## MgHg3Zn2S2Se4 (P1)
HSE results
hole mass (harmonic mean over directions): 0.273 m_e
energy of mixing from Mg2ZnSSe2 and Hg2ZnSSe2 in the Imm2 structure: 1.843 meV/atom